DFT results

the reaction Ru(acac)(CO)* → Ru(acac)* + CO* on Ru(10-11) (acac: acetylacetonate) was studied in harmonic transition-state theory on RPBE//rev-vdW-DF2, where its decadic logarithm of the forward rate coefficient in s⁻¹ at 200 °C equals 8.6, its decadic logarithm of the forward rate coefficient in s⁻¹ at 300 °C equals 9.4 and its decadic logarithm of the forward rate coefficient in s⁻¹ at 400 °C equals 10.0. the dissociation of adsorbed Mo(CH3)Cl into adsorbed Mo(CH3) and Cl on Mo(321) was studied in harmonic transition-state theory on rev-vdW-DF2 (remark: this method missed its lab check on barriers), where its decadic logarithm of the forward rate coefficient in s⁻¹ at 200 °C equals 12.1, its decadic logarithm of the forward rate coefficient in s⁻¹ at 300 °C equals 12.2, its decadic logarithm of the forward rate coefficient in s⁻¹ at 400 °C equals 12.3 and its log10 of the reverse rate coefficient in s⁻¹ per surface site at 300 °C, for unit coverages of the reacting species equals 9.4. Within harmonic transition-state theory on RPBE//rev-vdW-DF2, CF3C(O)2CHC(CF3)O* dissociation into CHC(CF3)O* and CF3C(O)O* on Rh(111) is found to have a decadic logarithm of the forward rate coefficient in s⁻¹ at 200 °C of 13.0, a decadic logarithm of the forward rate coefficient in s⁻¹ at 300 °C of 13.1, a decadic logarithm of the forward rate coefficient in s⁻¹ at 400 °C of 13.1 and a log10 of the reverse rate coefficient in s⁻¹ per surface site at 300 °C, for unit coverages of the reacting species of -1.6. Within harmonic transition-state theory on rev-vdW-DF2, the Langmuir–Hinshelwood step cyclo[CCCHCHCHCH](a) + O(a) → cyclo[CCCCHCHCH](a) + OH(a) over Ir(211) (remark: this method missed its lab check on barriers; the barrier may be too low, as DFT didn't follow the whole path) is found to have a log10 of the forward rate constant in s⁻¹ at 200 °C, per site at unit coverages of -4.8, a log10 of the forward rate constant in s⁻¹ at 300 °C, per site at unit coverages of -1.6, a log10 of the forward rate constant in s⁻¹ at 400 °C, per site at unit coverages of 0.6 and a log10 of the reverse rate coefficient in s⁻¹ per surface site at 300 °C, for unit coverages of the reacting species of -1.1. the reaction SiF2N(CH3)2* → SiFN(CH3)2* + F* on Si-terminated tetragonal MoSi2(112) was studied in harmonic transition-state theory on optB88-vdW//rev-vdW-DF2 (remark: the same calculation in rev-vdW-DF2 missed its lab check on barriers), where its decadic logarithm of the forward rate coefficient in s⁻¹ at 200 °C equals 5.2, its decadic logarithm of the forward rate coefficient in s⁻¹ at 300 °C equals 6.5 and its decadic logarithm of the forward rate coefficient in s⁻¹ at 400 °C equals 7.5.